DFT results

W₄Ta₅ (I4/mmm) by PET-OMAD-S (machine-learned potential) (remark: without LO-TO splitting) -> highest optical phonon frequency at Γ 185 cm^-1
CuNi₂Mo (P4/mmm) by r2SCAN -> formation energy 0.03 eV/atom